First-principles data

We ran r²SCAN+rVV10 on a Mg atom (bonded to 3 C, and to 3 O of the surface) of intact adsorbed MgCp2 on clean m-HfO$_{2}$(-111) (adsorbed at a surface density of 0.76 × 10¹⁴ per cm²) (remark: partly dissociated, with a bond stretched by over 18%) and found that its minimum Mg–C bond length is 2.36 Å, its longest Mg–C bond length is 2.42 Å, its shortest Mg–O bond length to the surface is 1.92 Å, its longest Mg–O bond length to the surface is 2.14 Å and its height relative to the topmost heavy atom of the surface before adsorption is 0.8 Å.
We ran r²SCAN+rVV10 on a Mg atom (bonded to 2 C, and to 3 O of the surface) of intact adsorbed Mg(EtCp)2 on hydroxylated α-Al$_{2}$O$_{3}$(0001) termination with 15.3 μ-OH/nm² (adsorbed at a surface density of 0.73 × 10¹⁴ per cm²) (remark: partly dissociated, with a bond stretched by over 18%) and found that its minimum Mg–C bond length is 2.37 Å, its longest Mg–C bond length is 2.39 Å, its shortest Mg–O bond length to the surface is 2.04 Å, its longest Mg–O bond length to the surface is 2.10 Å and its height relative to the topmost heavy atom of the surface before adsorption is 1.3 Å.